DFT results

Calculations on a substitutional As impurity at the Se site (As_Se) in wurtzite zinc monoselenide (optimal growth conditions for forming the defect) with r2SCAN with HSE06 band edges (remark: further charges may be stable) yield a defect formation energy of the +3 charge state for EF at the valence band edge of 1.64 eV, a defect formation energy of the +1 charge state for EF at the valence band edge of 1.08 eV, a defect formation energy of the 0 charge state for EF at the valence band edge of 0.99 eV and a defect formation energy of the -1 charge state for EF at the valence band edge of 1.69 eV.